DFT results

SiO$_2$/GaN structure with polar interfaces, N atom (bonded to 4 Ga at 1.90 to 2.05 Å; 5.2 Å from the defect's centre; 0.8 Å into the GaN from the interface at the N face (000-1) of GaN) at an N vacancy (charge +1; 5.9 Å into the GaN from the interface at the N face (000-1) of GaN) in a stack by r2SCAN ΔSCF on HSE06 geometries (remark: atoms' shifts narrowly missed their lab check; one small model of the interface) => XPS binding-energy shift of N 1s from the same atom's defect-free value 0.32 eV
cubic germanium (Fd-3m, no. 227), slip by 1/2[1-10] on (111), in the shuffle set, under 3% tensile strain along the plane's normal, counting the work against that constant stress by DFT (r2SCAN) (remark: not checked against measurements) => unstable stacking energy, atoms relaxed laterally as well as along the fault normal 1361 mJ/m², position of the unstable stacking fault as a fraction of the slip vector (normal and lateral relaxation) 0.5
monolayer SnTe in the SnS structure, at +2% strain along the armchair axis with the other axis held, relaxed from a polar start by DFT-PBEsol (remark: not checked against measurements) => VB edge position relative to E$_{vac}$ on the upper side -4.059 eV, E$_C$ − E$_{vac}$,top -3.540 eV
amorphous In-Zn-O with In:Zn = 1:5, O atom (neighbours Zn at 1.90 Å (which has 3 O), Zn at 1.94 Å (4 O), Zn at 2.00 Å (4 O), In at 2.26 Å (5 O); 2.7 Å from the defect) at an O vacancy holding two H (charge +1; as two H on metals; the missing O was bonded to 4 Zn; nearest metals Zn at 1.8 Å, Zn at 1.9 Å, Zn at 2.3 Å, Zn at 2.4 Å and Zn at 3.1 Å) by DFT (r2SCAN) (remark: a learned potential made the glass; the structure isn't a minimum in HSE06; this form is never the stable one in HSE06) => s-orbital spin population in the atom's PAW sphere 0.001 electrons, p-projected spin density integrated over the atomic PAW sphere 0.066 electrons
reaction of HO$_2$⁻ with SiF$_2$-Si in aqueous solution (Si-Si bond oxidation, (100)-like edge of a Si10 cage cluster capped with H), 3 further explicit waters, etchant at 1 mol/L, multistep oxidation by r2SCAN-D4/SMD//B3LYP-D4 (remark: this method missed its lab check; the change with temperature is unreliable; rough, as its top isn't a saddle) => log10 of the Eyring rate constant per bond (s⁻¹) at 80 °C and 1 M etchant 7.4
amorphous oxide with a metal composition of In:Ga:Zn = 2:1:2, O atom (neighbours Zn at 1.93 Å (which has 4 O), In at 2.09 Å (5 O), In at 2.14 Å (6 O); 2.01 Å from the defect) at an O vacancy (charge +2; the missing O was bonded to 2 In and 2 Zn; nearest metals Zn at 1.8 Å, In at 2.3 Å, Zn at 2.9 Å, In at 2.9 Å and Zn at 3.2 Å) by LAK on r2SCAN geometries (remark: such values missed their lab check; a learned potential made the glass) => oxygen-17 quadrupolar coupling C_Q 5.72 MHz, quadrupolar asymmetry 0.21
bare Cu(111) following hydrogen adsorption, 6.1 × 10¹⁴ cm⁻² H added, 0.66 nm² cell by RPBE//r2SCAN+rVV10 (remark: r2SCAN+rVV10 missed its lab check on level shifts) => work function 4.67 eV, work function change relative to the unmodified surface 0.00 eV
bare Ru(0001) surface, reaction HfI4 → HfI4* (between the inhibitors) at a full inhibitor layer of 3-hexyne (bound by hexyne → C6H9* + ½ H2; 3.2 per nm²), less one molecule per cell,, 1.57 nm² cell, gas at 10 Pa by transition-state theory on rev-vdW-DF2//r2SCAN+rVV10 (remark: not checked against measurements; from a constrained structure, not a true saddle; the inhibitors move aside, over an unknown barrier; the top may be a constrained point on the way into the layer; with estimated vibrations) => base-10 logarithm of the per-site net rate in s⁻¹ at 150 °C, assuming no competing reactions -2.2, base-10 logarithm of the per-site net rate in s⁻¹ at 250 °C, assuming no competing reactions -1.9, base-10 logarithm of the per-site net rate in s⁻¹ at 350 °C, assuming no competing reactions -1.7